Calculated properties

compound  symmetry  functional  lowest optical phonon at the zone centre (negative if imaginary) [cm⁻¹]
TaMoN (tantalum molybdenum nitride)  P3m1, No. 156  SevenNet-l3i5 (machine-learned potential)  97.61